BeHgGe2P4 (I-4); r²SCAN+D3(BJ); reciprocal of the direction-averaged inverse hole effective mass: 0.216 m_0
NaAg$_{3}$Cl$_{3}$Br (#123); r²SCAN-L; reciprocal of the direction-averaged inverse hole effective mass: 0.636 m_0; enthalpy of mixing ΔH$_{mix}$ from the Pm$\bar{3}$m end members Na$_{4}$Cl$_{3}$Br and Ag$_{4}$Cl$_{3}$Br: 1.090 meV atom⁻¹
ordered Al$_{1.5}$In$_{0.5}$S$_{2}$Se (#8); TASK (remark: doubtful); reciprocal of the direction-averaged inverse hole effective mass: 2.646 m_0
MgPb$_{3}$Se$_{3}$Te (#160); mBEEF; reciprocal of the direction-averaged inverse hole effective mass: 0.802 m_0
NaGeAs (#186); revTPSS; reciprocal of the direction-averaged inverse hole effective mass: 0.393 m_0
BeCdSSe (#26); SCAN+rVV10; reciprocal of the direction-averaged inverse hole effective mass: 0.463 m_0
ordered Mg$_{0.8}$Zn$_{0.2}$S$_{0.4}$Se$_{0.2}$Te$_{0.4}$ (#8); DFT-r2SCAN (remark: doubtful); reciprocal of the direction-averaged inverse hole effective mass: 0.667 m_0
ordered Cs$_{1.5}$K$_{0.5}$AuP (#6); DFT-r2SCAN; reciprocal of the direction-averaged inverse hole effective mass: 1.298 m_0
SrPb$_{3}$Te$_{4}$ (#65); DFT-PBEsol (remark: doubtful); reciprocal of the direction-averaged inverse hole effective mass: 0.129 m_0
Mg5STe4 (I-4); DFT-PBEsol; reciprocal of the direction-averaged inverse hole effective mass: 0.534 m_0; arithmetic mean of the Voigt and Reuss shear moduli: 12.66 GPa; Hill-averaged Young's modulus: 34.34 GPa; elastic constant C$_{11}$: 53.67 GPa; elastic constant C$_{12}$: 30.87 GPa
AsLi₂Rb (Fm-3m); AM05; reciprocal of the direction-averaged inverse hole effective mass: 0.243 m_0
La5LiS8 (I-4); DFT-PBEsol; reciprocal of the direction-averaged inverse hole effective mass: 0.948 m_0
Mg$_{6}$TeS$_{5}$ (#8); r²SCAN+D4 (remark: doubtful); reciprocal of the direction-averaged inverse hole effective mass: 0.991 m_0
NaLi$_{3}$TiS$_{4}$ (#215); DFT-PBEsol; reciprocal of the direction-averaged inverse hole effective mass: 1.774 m_0; arithmetic mean of the Voigt and Reuss shear moduli: 8.27 GPa; Hill-averaged Young's modulus: 22.27 GPa; elastic constant C$_{11}$: 48.08 GPa; elastic constant C$_{12}$: 12.35 GPa
LiGaSeS (I212121); mBEEF; reciprocal of the direction-averaged inverse hole effective mass: 0.649 m_0; enthalpy of mixing ΔH$_{mix}$ from the I$\bar{4}$2d end members LiGaS$_{2}$ and LiGaSe$_{2}$: 6.709 meV atom⁻¹
BaO$_{4}$Br$_{2}$ (#68); BLYP+D3(BJ); reciprocal of the direction-averaged inverse hole effective mass: 2.050 m_0; arithmetic mean of the Voigt and Reuss shear moduli: 14.75 GPa; Hill-averaged Young's modulus: 37.72 GPa; Poisson's ratio (Voigt–Reuss–Hill average): 0.278; longitudinal wave velocity of the polycrystalline aggregate: 3.272 km s⁻¹